First-principles data

Crystal, Space group, System, Method, Remark, Lattice thermal conductivity at 300 K (1e17 defects/cm³) [W/(m K)], Lattice thermal conductivity at 300 K (1e18 defects/cm³) [W/(m K)], Lattice thermal conductivity at 300 K (1e19 defects/cm³) [W/(m K)], Lattice thermal conductivity at 300 K (1e20 defects/cm³) [W/(m K)]
3C-SiC, F-43m, "Ca on C's site, charge +3, 1 unpaired electron, Ca relaxed off the site, no free-carrier scattering", HSE06 (partly with r2SCAN force constants) + T-matrix and Boltzmann transport, "the same calculation in r2SCAN missed its lab check on dopants that give free carriers; the defect's scattering is probably a little low; leaves out scattering by the defect's spin or reorientation; may not be converged in the phonon mesh; from a small supercell, whose images affect the defect strongly", 538, 515, 387, 162